In₃Ga₃Se₂STe₃, atomically thin sheet | PET-OMAD-S (machine-learned potential) | heat of formation: -0.33 eV/atom
Y-Ni compound YNi, (001) slab, about 11 Å thick, with Si for the outermost Ni | PBEsol | average nearest-neighbour interatomic distance: 2.591 Å | vertical distance between the top and bottom atoms: 9.457 Å | minimum distance d_min from a substitution site to any atom in the rest of the slab: 2.307 Å
Ti3F6Br5Cl (C2) | PBE+D3(BJ) | volume: 24.4 Å³ per atom
yttrium(III) chloride (YCl₃) (C2/m), atomically thin sheet, 1 layer | LDA | electron effective mass m*: 1.99 m_0
hexagonal GST124 (R3̄m), atomically thin sheet, 2 layers | r2SCAN | CBM depth below vacuum: 4.18 eV
Al3Ga3As4P2 (Cm) | WC | directional harmonic mean hole mass ⟨1/m_h*⟩⁻¹: 0.206 m_0 | mixing energy relative to AlGaAs₂ and AlGaP₂ in the Cm structure: 11.45 meV per atom
Pt2S2SeTe (Pm), neutral Te interstitial, 24-atom cell | r2SCAN (remark: doubtful: the k-mesh, or the interpolation on it, may be too coarse) | average DOS within approximately ±0.4 eV of the Fermi level: 0.285 states/eV per atom
Rh-Au-Pb compound RhAuPb₄ (I422), (1 0 0) surface plane, 10.4 Å film | PBE (remark: doubtful: it includes the strain energy of another functional's geometry) | specific surface energy: 0.44 J m⁻²
Ti₄CN (Cmmm), neutral titanium vacancy defect (VTi) (next to 1 C and 2 N), 24-atom cell, from the pure elements | PBE (remark: doubtful: it includes the strain energy of another functional's geometry) | formation enthalpy: 4.06 eV
ZnBi₂SnO₆ (zinc bismuth tin oxide) (R3), arsenic-for-bismuth substitution (AsBi) (site 2 of 2), 1 in 8 | HSE06@PBE | theoretical maximum gap around the Fermi energy: 4.349 eV | theoretical highest occupied to lowest unoccupied eigenvalue gap: 4.349 eV
Mn-Au compound MnAu₂ (I4/mmm), (0 0 1) surface plane, 17.4 Å film | r2SCAN (remark: doubtful: it includes the strain energy of another functional's geometry) | specific surface energy: 1.31 J m⁻²
KMo2AgC2 (P-6m2), (11-20) surface, 7.8 Å film | PBEsol | vacuum work function: 2.92 eV
InAl₂As₂Sb (Imm2), (0 1 0) surface plane, 6.4 Å film | PBEsol | vacuum work function: 4.85 eV
Ag8S3O (F-43m) | LDA | heat of formation: 0.10 eV/atom
NaO₃Br (P2₁3), (0 0 1) surface plane, 13.3 Å film | HSE06@PBE | theoretical band gap: 6.20 eV [experiment: bulk NaO3Br (P213): optical gap = 4.85 eV (single crystal, fundamental absorption, indirect transitions, optical absorption)]
Li₂Mg₃As₂Se (P4/mmm), antimony-for-magnesium substitution (SbMg) (9-fold site), 16.7% Sb | PBE+D3(BJ) (remark: doubtful) | average DOS within approximately ±0.4 eV of the Fermi level: 0.139 states/eV per atom
W₂MoS₅Se, neutral sulfur-on-tungsten antisite (SW) (next to 5 S and 1 Se) in a sheet, 27-atom cell, from the pure elements | PBEsol (remark: doubtful: it includes the strain energy of another functional's geometry) | formation enthalpy: 5.47 eV
NaBiSSe (R3m), (112̄0) surface plane, 4.1 Å film | HSE06@PBE | theoretical direct band gap: 3.060 eV
kotulskite (PdTe) (P63/mmc) | PBE | heat of formation: -0.35 eV/atom [experiment: formation enthalpy = -39 kJ/mol (298 K)]
Pb6S5Se (P-3m1), (10-10) surface, 7.4 Å film | LAK | valence band maximum below the vacuum level: 5.33 eV
vacancy-ordered double perovskite potassium bromoplatinate (Fm3̄m), selenium-for-bromine substitution (SeBr), 1 in 24 | LDA | total spin moment m_s of the cell: 1 Bohr magnetons | highest spin magnetic moment among all atomic sites: 0.441 Bohr magnetons
CsBrF (I4/mmm), (1 1 0) surface plane, 12.1 Å film | PBEsol | average nearest-neighbour interatomic distance: 2.571 Å | slab thickness between the outermost nuclei: 9.261 Å | minimum nearest-neighbour distance: 2.407 Å
tetragonal zirconium oxide, (1 0 1) surface plane, 8.8 Å film | r2SCAN | specific surface energy: 1.25 J m⁻² [experiment: ZrO2 (tetragonal, P42/nmc): mean surface energy = 0.9 J/m² (nanostructure, surface enthalpy, nanocrystalline samples, area from XRD crystallite size, oxide melt solution calorimetry)]
zinc-blende aluminum arsenide, (1 1 0) surface plane, 10.1 Å film | PET-OMAD-S (machine-learned potential) | specific surface energy: 0.78 J m⁻²